DFT results

We ran SevenNet-0 (machine-learned potential) on Sr2TiNbO6 (space group P4/mmm) and found that its lowest zone-center optical phonon frequency (negative if imaginary) is -89.35 cm^-1.
When Ca3PbF8 (space group Cmmm) (+3% (001) biaxial strain) is calculated with PET-MAD-S 1.6 (machine-learned potential), the ΔE vs. the undeformed cell is 9.507 meV atom⁻¹ and the average in-plane normal stress (+ tensile, − compressive) is 3.401 GPa.
We ran GGA-PBEsol on Sr2ZnN2 (space group I4/mmm) and found that its conduction-band effective mass is 0.33 m_0.
We ran GGA-PBEsol on Ba2SrTeO6 (space group R-3) and found that its conduction-band effective mass is 0.47 m_0.
We ran PBE+D3(BJ) on Al2SeS (space group R3m) (+2.4% (0001) biaxial strain) and found that its conduction-band effective mass is 0.47 m_0.
We ran PET-OMat-S (machine-learned potential) on PdCuP (space group P-62m) and found that its elastic constant C44 is 6.44 GPa, its VRH Poisson's ratio is 0.450, its longitudinal wave velocity of the polycrystalline aggregate is 4.484 km s⁻¹, its transverse sound velocity v_t of the polycrystalline aggregate is 1.352 km s⁻¹ and its elastic Debye temperature θ_D is 191.6 K.
We ran GGA-PBE on WMo (space group Cmmm) and found that its V/N is 16.0 A^3/atom.
When BaCrSb2 (space group I4/mmm) (pressure: 3 GPa) is calculated with WC, the magnetic moment per atom is 0.00 Bohr magnetons per atom.
We ran PBE+D3(BJ) on Al8Te2Se3S3 (space group P3m1) and found that its V/N is 24.6 A^3/atom.
When an atomically thin sheet of Mo3S5Se is calculated with PW91 (remark: doubtful), the EA is 3.93 eV.
When Ga3AlP4 (space group R3m) is calculated with MACE-MPA-0+D3(BJ) (machine-learned potential), the V/N is 20.2 A^3/atom.
When LuFe2B2 (space group I4/mmm) is calculated with GGA-PBE, the unit-cell parameter a is 3.459 angstrom, the unit-cell parameter c is 9.253 angstrom, the ρ is 9.245 g/cm3 and the ⟨d_NN⟩ is 2.209 angstrom. Experimentally, LuFe2B2 (I4/mmm) has a = 3.499, c = 9.288 Å (ThCr2Si2 type, 298 K).